Simulation summary

- rhombohedral double perovskite Ba₂BiTaO₆, point defect Ir_Ta, 1-in-4 replacement: PBEsol substitution energy 8.33 eV
- U₂SiGeO₇N [P1, no. 1], near configuration: HSE06 calculated gap between filled and empty levels 0.985 eV, net spin moment of the cell 6 μB, largest spin moment on one atom 1.638 μB
- ordered Ba₀.₂₅Ca₀.₇₅Al₂ [Cm, no. 8], point defect Zn_Al (site 2 of 4), 1-in-24 replacement: HSE06 substitution energy 0.20 eV
- Zn₂Al₃ [P3̄m1, no. 164], (101̄0) surface, 9.7 Å thick film: r2SCAN work function 4.17 eV